DFT results

Calculations on the (0 0 1) CoPt surface [No. 12] (4.4 Å thick) with GGA-PBEsol yield a surface energy of 2.34 J m-2.